Calculated properties

AuAl3In2Se8 [P-4], on the lattice of AgAl3In2Se8; r²SCAN; electron effective mass 0.19 electron masses
orthorhombic Cu$_{2}$NaKS$_{2}$ [Pmma], Cm-type order, 57% pairs of dissimilar atoms; r²SCAN; electron effective mass 0.18 electron masses
monoclinic C$_{6}$H$_{8}$N$_{2}$O$_{2}$ [P2$_{1}$/c], 8 GPa; optB86b-vdW; electron effective mass 2.09 electron masses
rhombohedral In$_{2}$BaO$_{4}$ [R$\bar{3}$m], keeping the BaBi$_{2}$O$_{4}$ lattice; TASK; electron effective mass 0.45 electron masses
cubic Na$_{2}$CsAs [Fm$\bar{3}$m]; LDA; electron effective mass 0.08 electron masses
MgCdZn2O4 [R3m]; r²SCAN; electron effective mass 0.21 electron masses
triclinic C$_{6}$Al$_{2}$Cl$_{10}$N$_{2}$S$_{4}$ [P$\bar{1}$], 0.5 GPa; rVV10 (remark: doubtful); electron effective mass 1.74 electron masses
orthorhombic carbon bisulfide [Cmce]; mBJ; electron effective mass 2.40 electron masses